DFT results

## elemental ruthenium (P63/mmc), free-standing (10-10) nanofilm (thickness 1.88 nm), 16 atomic planes, both surfaces ending in Ru 0.78 Å above the adjacent plane as cut
PBEsol on rescaled r2SCAN geometries results
remark: not checked against measurements
per-atom excess energy E_exc vs. bulk (0 K): 0.304 eV atom⁻¹
effective surface energy γ_eff at 0 K (excess energy per nominal area): 3.42 J m-2

## Ir-Al compound IrAl (Pm-3m), free-standing wire, 0.57 nm across and running along [111],, 10 atoms/cell, cell formula Al5Ir5
RPBE on rescaled r2SCAN geometries results
remark: not checked against measurements
per-atom excess energy E_exc vs. bulk (0 K): 1.371 eV atom⁻¹
effective surface energy γ_eff at 0 K (excess energy per nominal area): 2.29 J m-2

## copper dialuminide (I4/mcm), free-standing (110) nanofilm (thickness 2.83 nm), 27 atomic planes, both surfaces ending in Al 0.77 Å above the adjacent Cu plane as cut
PBEsol on rescaled r2SCAN geometries results
remark: not checked against measurements
energy ΔE above the bulk crystal at T = 0 K with Cu metal as the reservoir for atoms in excess of stoichiometry: 0.073 eV atom⁻¹
E_excess/A_nominal at 0 K (surplus atoms vs. metallic Cu): 1.15 J m-2

## Os (P63/mmc), free-standing 1.78 nm thick (11-20) film, 13 atomic layers
PBEsol on rescaled r2SCAN geometries results
remark: not checked against measurements; the relaxation wasn't fully converged
per-atom excess energy E_exc vs. bulk (0 K): 0.450 eV atom⁻¹
effective surface energy γ_eff at 0 K (excess energy per nominal area): 4.60 J m-2

## trimolybdenum silicide (Pm-3n), free-standing (110) nanofilm (thickness 0.78 nm), 9-layer slab, Si-terminated on both sides
PBEsol on rescaled r2SCAN geometries results
remark: not checked against measurements
E − E_bulk per atom (0 K, μ of excess atoms set to that of diamond-cubic Si): 0.420 eV atom⁻¹
nominal-area surface energy γ (0 K, excess atoms at the chemical potential of bulk Si in the diamond structure): 1.81 J m-2

## cobalt disilicide (Fm-3m), free-standing wire, 1.2 nm across and running along [100],, 48 atoms/cell, cell formula Co16Si32
RPBE on rescaled r2SCAN geometries results
remark: not checked against measurements
per-atom excess energy E_exc vs. bulk (0 K): 0.458 eV atom⁻¹
effective surface energy γ_eff at 0 K (excess energy per nominal area): 1.71 J m-2

## platinum (Fm-3m), free-standing wire, 0.86 nm across and running along [100],, 15 atoms per unit cell
r2SCAN on rescaled PBEsol geometries results
remark: not checked against measurements
per-atom excess energy E_exc vs. bulk (0 K): 0.999 eV atom⁻¹
effective surface energy γ_eff at 0 K (excess energy per nominal area): 2.25 J m-2

## copper (Fm-3m), free-standing (110) nanofilm (thickness 2.28 nm), 18-layer slab
r2SCAN meta-GGA results
remark: not checked against measurements
per-atom excess energy E_exc vs. bulk (0 K): 0.112 eV atom⁻¹
effective surface energy γ_eff at 0 K (excess energy per nominal area): 1.79 J m-2

## nickel monoaluminide (Pm-3m), free-standing (111) nanofilm (thickness 3.06 nm), 37-layer slab, Al-terminated on both sides
RPBE on rescaled r2SCAN geometries results
remark: not checked against measurements
energy ΔE above the bulk crystal at T = 0 K with Al metal as the reservoir for atoms in excess of stoichiometry: 0.068 eV atom⁻¹
E_excess/A_nominal at 0 K (surplus atoms vs. metallic Al): 1.37 J m-2

## iridium (Fm-3m), free-standing (100) nanofilm (thickness 3.08 nm), 16-layer slab
RPBE on rescaled r2SCAN geometries results
remark: not checked against measurements
per-atom excess energy E_exc vs. bulk (0 K): 0.155 eV atom⁻¹
effective surface energy γ_eff at 0 K (excess energy per nominal area): 2.62 J m-2

## rhodium aluminide (Pm-3m), free-standing wire, 1.83 nm across and running along [110],, 84 atoms/cell, cell formula Al42Rh42
RPBE on rescaled r2SCAN geometries results
remark: not checked against measurements
per-atom excess energy E_exc vs. bulk (0 K): 0.382 eV atom⁻¹
effective surface energy γ_eff at 0 K (excess energy per nominal area): 2.07 J m-2

## aluminium (Fm-3m), free-standing (100) nanofilm (thickness 1.2 nm), 6-layer slab
r2SCAN meta-GGA results
remark: not checked against measurements
per-atom excess energy E_exc vs. bulk (0 K): 0.178 eV atom⁻¹
effective surface energy γ_eff at 0 K (excess energy per nominal area): 1.07 J m-2

## rhodium monosilicide (Pnma), free-standing (010) nanofilm (thickness 0.31 nm), 2-layer slab
RPBE on rescaled r2SCAN geometries results
remark: not checked against measurements
per-atom excess energy E_exc vs. bulk (0 K): 0.733 eV atom⁻¹
effective surface energy γ_eff at 0 K (excess energy per nominal area): 1.30 J m-2

## dipalladium silicide (P-62m), free-standing (10-10) nanofilm (thickness 0.56 nm), 7 atomic planes, both surfaces ending in Pd 0.34 Å above the adjacent Si plane as cut
r2SCAN meta-GGA results
remark: not checked against measurements
per-atom excess energy E_exc vs. bulk (0 K): 0.495 eV atom⁻¹
effective surface energy γ_eff at 0 K (excess energy per nominal area): 1.57 J m-2

## tungsten monocarbide (P-6m2), free-standing (0001) nanofilm (thickness 0.43 nm), 3-layer slab, W-terminated on both sides
RPBE on rescaled r2SCAN geometries results
remark: not checked against measurements
energy ΔE above the bulk crystal at T = 0 K with W metal as the reservoir for atoms in excess of stoichiometry: 0.953 eV atom⁻¹
E_excess/A_nominal at 0 K (surplus atoms vs. metallic W): 3.07 J m-2

## nickel disilicide (Fm-3m), free-standing wire, 0.43 nm across and running along [100],, 6 atoms/cell, cell formula Ni2Si4
r2SCAN meta-GGA results
remark: not checked against measurements; partly reconstructed from the ideal cut
per-atom excess energy E_exc vs. bulk (0 K): 1.377 eV atom⁻¹
effective surface energy γ_eff at 0 K (excess energy per nominal area): 1.82 J m-2